Calculated properties

At the Boltzmann equation in r2SCAN+rVV10 level, ordered CdTe0.5Se0.5 [R3m] shows a wave-like tunneling fraction of the lattice thermal conductivity at 300 K from the Boltzmann transport equation with r2SCAN of 2.00 %, a max-to-min anisotropy ratio of the phonon thermal conductivity at 300 K from r²SCAN BTE calculations of 1.02, a worst-direction phonon thermal conductivity kph at 300 K (Boltzmann transport, r2SCAN) of 3.49 W m-1 K-1, a mean phonon Γ/ω at 300 K (r2SCAN BTE) of 3.20 % and an average lattice thermal conductivity at 300 K (r2SCAN+rVV10) of 3.5 W m-1 K-1.
At the Boltzmann equation in r2SCAN level, magnesium zirconium oxide (Mg2ZrO4) [P4_122] shows a wave-like tunneling fraction of the lattice thermal conductivity at 300 K from the Boltzmann transport equation with r2SCAN of 5.27 %, a r2SCAN anisotropy ratio (max/min) of the lattice thermal conductivity κL at 300 K of 1.09, a lowest directional κL at 300 K (r2SCAN) of 10.52 W m-1 K-1, a mean fractional phonon linewidth ⟨Γ/ω⟩ at T = 300 K from r²SCAN of 1.4 % and an average lattice thermal conductivity at 300 K from the Boltzmann transport equation with r2SCAN of 10.85 W m-1 K-1.
At the Boltzmann equation in r2SCAN level, alpha-SrGeO3 shows a wave-like tunneling fraction of the lattice thermal conductivity at 300 K from the Boltzmann transport equation with r2SCAN of 17.56 %, a max-to-min anisotropy ratio of the phonon thermal conductivity at 300 K from r²SCAN BTE calculations of 1.47, a worst-direction phonon thermal conductivity kph at 300 K (Boltzmann transport, r2SCAN) of 1.90 W m-1 K-1, a mean phonon Γ/ω at 300 K (r2SCAN BTE) of 3.89 % and an avg. lattice thermal conductivity (LTC) at 300 K with the r2SCAN meta-GGA of 2.21 W m-1 K-1.
According to Boltzmann equation in r2SCAN+rVV10, In4SbP3 [P-43m] has a wave-like tunneling fraction of the lattice thermal conductivity at 300 K from the Boltzmann transport equation with r2SCAN of 0.58 %, a max-to-min anisotropy ratio of the phonon thermal conductivity at 300 K from r²SCAN BTE calculations of 1.00, a worst-direction phonon thermal conductivity kph at 300 K (Boltzmann transport, r2SCAN) of 18.62 W m-1 K-1, a mean phonon Γ/ω at 300 K (r2SCAN BTE) of 0.52 % and an average lattice thermal conductivity at 300 K (r2SCAN+rVV10) of 18.62 W m-1 K-1.
At the Boltzmann equation in r2SCAN+D4 level, 1T-ZrSe2 [P-3m1] shows a wave-like tunneling fraction of the lattice thermal conductivity at 300 K from the Boltzmann transport equation with r2SCAN of 1.05 %, an average lattice thermal conductivity at 300 K from the Boltzmann transport equation with r2SCAN of 7.74 W m-1 K-1, a mean relative phonon linewidth at 300 K (dispersion-corrected r2SCAN) of 2.0 %, a worst-direction phonon thermal conductivity kph at 300 K (Boltzmann transport, r2SCAN) of 1.73 W m-1 K-1 and a κL,max/κL,min (r2SCAN+vdW, 300 K) of 6.19.
According to Boltzmann equation in r2SCAN, zinc molybdenum nitride (Zn3MoN4) [Pmn2_1] has a wave-like tunneling fraction of the lattice thermal conductivity at 300 K from the Boltzmann transport equation with r2SCAN of 0.83 %, a max-to-min anisotropy ratio of the phonon thermal conductivity at 300 K from r²SCAN BTE calculations of 1.21, a worst-direction phonon thermal conductivity kph at 300 K (Boltzmann transport, r2SCAN) of 28.97 W m-1 K-1, a mean phonon Γ/ω at 300 K (r2SCAN BTE) of 1.08 %, an average lattice thermal conductivity at 300 K from the Boltzmann transport equation with r2SCAN of 31.49 W m-1 K-1 and a mean phonon thermal conductivity κph at 300 K and 20 nm grain size calculated with the r2SCAN functional of 5.53 W m-1 K-1.
According to Boltzmann equation in r2SCAN, tin molybdenum oxide (Sn2MoO6) [P4_2/mnm] has a wave-like tunneling fraction of the lattice thermal conductivity at 300 K from the Boltzmann transport equation with r2SCAN of 3.64 % and a mean fractional phonon linewidth ⟨Γ/ω⟩ at T = 300 K from r²SCAN of 1.3 %.
According to Boltzmann equation in r2SCAN, In2GeSe [I-42d] has a wave-like tunneling fraction of the lattice thermal conductivity at 300 K from the Boltzmann transport equation with r2SCAN of 1.88 %, a max-to-min anisotropy ratio of the phonon thermal conductivity at 300 K from r²SCAN BTE calculations of 1.03, a worst-direction phonon thermal conductivity kph at 300 K (Boltzmann transport, r2SCAN) of 5.99 W m-1 K-1, a mean phonon Γ/ω at 300 K (r2SCAN BTE) of 1.45 % and an avg. lattice thermal conductivity (LTC) at 300 K with the r2SCAN meta-GGA of 6.11 W m-1 K-1.
At the Boltzmann equation in r2SCAN+rVV10 level, AlSiTe3 [P-31m] shows a wave-like tunneling fraction of the lattice thermal conductivity at 300 K from the Boltzmann transport equation with r2SCAN of 3.27 %, a max-to-min anisotropy ratio of the phonon thermal conductivity at 300 K from r²SCAN BTE calculations of 5.80, a worst-direction phonon thermal conductivity kph at 300 K (Boltzmann transport, r2SCAN) of 1.13 W m-1 K-1, a mean phonon Γ/ω at 300 K (r2SCAN BTE) of 1.97 % and an average lattice thermal conductivity at 300 K (r2SCAN+rVV10) of 4.75 W m-1 K-1.
At the Boltzmann equation in r2SCAN+rVV10 level, copper zinc gallium telluride (CuZn2GaTe4) [I-42m] shows a wave-like tunneling fraction of the lattice thermal conductivity at 300 K from the Boltzmann transport equation with r2SCAN of 1.07 %, a max-to-min anisotropy ratio of the phonon thermal conductivity at 300 K from r²SCAN BTE calculations of 1.01, a worst-direction phonon thermal conductivity kph at 300 K (Boltzmann transport, r2SCAN) of 12.98 W m-1 K-1, a mean phonon Γ/ω at 300 K (r2SCAN BTE) of 1.00 % and an average lattice thermal conductivity at 300 K (r2SCAN+rVV10) of 13.1 W m-1 K-1.
At the Boltzmann equation in r2SCAN level, TiO(SO4) [C2/c] shows a wave-like tunneling fraction of the lattice thermal conductivity at 300 K from the Boltzmann transport equation with r2SCAN of 23.33 %, a max-to-min anisotropy ratio of the phonon thermal conductivity at 300 K from r²SCAN BTE calculations of 2.27, a worst-direction phonon thermal conductivity kph at 300 K (Boltzmann transport, r2SCAN) of 1.74 W m-1 K-1, a mean fractional phonon linewidth ⟨Γ/ω⟩ at T = 300 K from r²SCAN of 3.0 % and an avg. lattice thermal conductivity (LTC) at 300 K with the r2SCAN meta-GGA of 2.57 W m-1 K-1.
According to Boltzmann equation in r2SCAN+rVV10, zinc blende CaSe has a wave-like tunneling fraction of the lattice thermal conductivity at 300 K from the Boltzmann transport equation with r2SCAN of 1.29 %, a max-to-min anisotropy ratio of the phonon thermal conductivity at 300 K from r²SCAN BTE calculations of 1.00, a minimum over directions of the lattice thermal conductivity (LTC) at 300 K using r²SCAN with a dispersion correction of 6.80 W m-1 K-1, a mean phonon Γ/ω at 300 K (r2SCAN BTE) of 1.72 % and an average lattice thermal conductivity at 300 K from the Boltzmann transport equation with r2SCAN of 6.77 W m-1 K-1.